{"formula": "TaRh2", "sg": "Pnma", "case": "(001) surface, 16.5 Å film", "xc": "r²SCAN", "mean distance to the nearest neighbour [Å]": 2.559, "distance between the film's outermost nuclei [Å]": 14.63, "shortest distance between two atoms [Å]": 2.425}
{"formula": "(010)-oriented monoclinic YBiO4 surface", "sg": "C2/c, monoclinic", "case": "11.0 Å slab", "xc": "vdW-DF3-opt2", "ionization potential [eV]": 7.3}
{"formula": "anatase-type SnO2", "xc": "HSE06@PBE", "calculated widest gap near the Fermi level [eV]": 3.329, "calculated gap between filled and empty levels [eV]": 3.329, "observed": "SnO2 (P42/mnm): band gap 3.6 eV (bulk)"}
{"formula": "ScSeCl", "case": "neutral Sc vacancy in a sheet, 36-atom cell", "xc": "HSE06", "calculated widest gap near the Fermi level [eV]": 1.242, "calculated gap between filled and empty levels [eV]": 0.959, "net spin moment of the cell [μB]": 1, "largest spin moment on one atom [μB]": 0.552}
{"formula": "(010)-oriented monoclinic Mg6S5Se surface", "sg": "C2/m, monoclinic", "case": "5.5 Å slab", "xc": "LDA", "remark": "doubtful: it includes the strain energy of another functional's geometry", "surface energy [J/m²]": 1.4}
{"formula": "cubic ZrTaV4", "sg": "F-43m, cubic", "case": "neutral vanadium-on-Ta antisite defect, 24-site supercell", "xc": "PBEsol", "density of states within about 0.4 eV of the Fermi level [states/eV per atom]": 1.576}
{"formula": "orthorhombic Ti5Ru6Al", "sg": "Immm, orthorhombic", "case": "neutral point defect v_Ti (site 1 of 3), 24-site supercell", "xc": "MS-PBEl", "density of states within about 0.4 eV of the Fermi level [states/eV per atom]": 0.578}
{"formula": "Nb4Mo", "case": "(110) film, about 10 Å thick ({310} on the underlying cubic axes)", "xc": "PBEsol", "work function [eV]": 3.8}
{"formula": "tetragonal Hg2Zn5Te7", "sg": "I-4m2, tetragonal", "case": "neutral point defect Te_Zn (site 2 of 3), 28-atom cell, chemical potentials of the pure elements", "xc": "PBEsol", "defect formation energy [eV]": 2.3}
{"formula": "Ca2Cu4ZnGe3", "sg": "P-4m2", "case": "neutral Zn-on-Ca antisite, 30-atom cell, from the pure elements", "xc": "MACE-MPA-0 (machine-learned potential)", "remark": "doubtful", "defect formation energy [eV]": 2.8}
{"formula": "monoclinic Ti8PdSi2Sb4", "sg": "C2, monoclinic", "case": "neutral point defect Pd_Sb, 30-atom cell, chemical potentials of the pure elements", "xc": "SevenNet-l3i5 (machine-learned potential)", "defect formation energy [eV]": 0.9}
{"formula": "(101)-oriented tetragonal Fe5Ir surface", "sg": "P4/mmm, tetragonal", "case": "10.7 Å slab", "xc": "r²SCAN", "mean distance to the nearest neighbour [Å]": 2.478, "distance between the film's outermost nuclei [Å]": 9.944, "shortest distance between two atoms [Å]": 2.391}
{"formula": "(110)-oriented monoclinic V3S4 surface", "sg": "C2/m, monoclinic", "case": "6.1 Å slab", "xc": "PBEsol", "remark": "not the ground state", "surface energy [J/m²]": 1.1}
{"formula": "ZrTa2N4", "sg": "Cmcm", "xc": "r²SCAN+SOC", "density of states within about 0.4 eV of the Fermi level [states/eV per atom]": 0.368}
{"formula": "(110)-oriented tetragonal MgScZr2 surface", "sg": "P4mm, tetragonal", "case": "4.5 Å slab", "xc": "HSE06", "remark": "doubtful: it includes the strain energy of another functional's geometry", "surface energy [J/m²]": 1.3}
{"formula": "tetragonal BaAu2Ga2", "sg": "I4/mmm, tetragonal", "xc": "MGGAC", "density of states within about 0.2 eV of the Fermi level [states/eV per atom]": 0.538}
{"formula": "orthorhombic URuSi", "sg": "Pnma, orthorhombic", "case": "point defect Y_U, 1 out of 8", "xc": "PBEsol", "remark": "doubtful: the cells may be in different spin or electronic states, so their differences needn't come from the stated change", "lattice constant a [Å]": 7.316, "lattice constant b [Å]": 4.080, "lattice constant c [Å]": 6.648, "mean distance from the doped site to its 13 nearest neighbours [Å]": 3.035, "change in volume per atom [%]": 2.041}
{"formula": "Ga3AlP2As2", "sg": "Fmm2", "xc": "r²SCAN", "lattice constant a [Å]": 7.865, "lattice constant b [Å]": 7.866, "lattice constant c [Å]": 11.13}
{"formula": "MnFeGe", "sg": "Pmmn", "case": "(010) surface, 9.4 Å film", "xc": "LDA", "remark": "doubtful: it includes the strain energy of another functional's geometry", "surface energy [J/m²]": 2.5}
{"formula": "Hf3Se2", "case": "neutral point defect v_Hf (10-fold site) in a sheet, 20-site supercell", "xc": "LDA", "work function [eV]": 4.5}
{"formula": "cubic WAl12", "sg": "Im-3, cubic", "case": "point defect Cd_W, 1 out of 4", "xc": "r²SCAN", "remark": "doubtful", "density of states within about 0.4 eV of the Fermi level [states/eV per atom]": 0.275}
{"formula": "(101)-oriented tetragonal Zr2Sn surface", "sg": "I4/mcm, tetragonal", "case": "6.6 Å slab", "xc": "HISS", "density of states within about 0.2 eV of the Fermi level [states/eV per atom]": 0.726}
{"formula": "9R perovskite BaSiO3", "xc": "HSE06", "energy of formation [eV per atom]": -2.9, "observed": "BaSiO3 (orthorhombic, P212121): formation enthalpy -1608 kJ/mol"}
{"formula": "tetragonal ordered SrAg2Sb0.5As1.5", "sg": "P-4m2, tetragonal", "case": "neutral point defect v_As (8-fold site), 30-atom cell, chemical potentials of the pure elements", "xc": "OFR2", "remark": "doubtful: it includes the strain energy of another functional's geometry", "defect formation energy [eV]": 0.3}